Simulation summary

r²SCAN run on amorphous InZnO_x (In/Zn = 1/2), Zn atom (with a share of the trapped electrons; neighbours O at 1.92, 1.98 and 2.34 Å; nearest metal Zn at 2.51 Å; 1.62 Å from the defect) at an O vacancy (charge 0; the missing O was bonded to 2 In and 2 Zn; nearest metals Zn at 1.5 Å, Zn at 1.6 Å, In at 2.3 Å, In at 2.6 Å and Zn at 2.9 Å) (remark: not checked against measurements; a learned potential made the glass; with the core hole its sign may differ) finished: ΔE_B(Zn 1s, initial state) with respect to the pristine-film Zn average = 0.86 eV, initial-state Zn 1s core-level binding energy shift relative to the same atom in the defect-free structure = 0.85 eV
r²SCAN run on amorphous InZnO_x (In/Zn = 1/5), Zn atom (bonded to 4 O; 3.32 Å from the defect) at an O vacancy (charge +2; the missing O was bonded to 4 Zn; nearest metals Zn at 2.2 Å, Zn at 2.2 Å, Zn at 2.3 Å, Zn at 2.6 Å and In at 2.9 Å) (remark: not checked against measurements; a learned potential made the glass; without the cell's charged background, about 0.2 eV higher per unit of positive charge; with the core hole its sign may differ) finished: ΔE_B(Zn 1s, initial state) with respect to the pristine-film Zn average = 0.01 eV, initial-state Zn 1s core-level binding energy shift relative to the same atom in the defect-free structure = -0.20 eV
r²SCAN run on amorphous 1:3:6 indium-gallium-zinc oxide, Zn atom (bonded to 4 O; 3.45 Å from the defect) at an O vacancy holding two H (charge 0; as two H on metals; the missing O was bonded to 3 In and 1 Zn; nearest metals Zn at 2.3 Å, In at 2.3 Å, In at 2.4 Å, In at 2.5 Å and In at 3.0 Å) (remark: not checked against measurements; a learned potential made the glass; with the core hole its sign may differ) finished: ΔE_B(Zn 1s, initial state) with respect to the pristine-film Zn average = 0.17 eV, initial-state Zn 1s core-level binding energy shift relative to the same atom in the defect-free structure = -0.07 eV
r²SCAN run on amorphous Ga-Zn oxide (Ga:Zn = 1:5), Zn atom (bonded to 4 O; 3.71 Å from the defect) at an O vacancy (charge 0; the missing O was bonded to 1 Ga and 3 Zn; nearest metals Zn at 1.5 Å, Zn at 1.6 Å, Zn at 1.6 Å, Ga at 2.6 Å and Zn at 3.2 Å) (remark: not checked against measurements; a learned potential made the glass; with the core hole its sign may differ) finished: ΔE_B(Zn 1s, initial state) with respect to the pristine-film Zn average = -0.09 eV, initial-state Zn 1s core-level binding energy shift relative to the same atom in the defect-free structure = -0.07 eV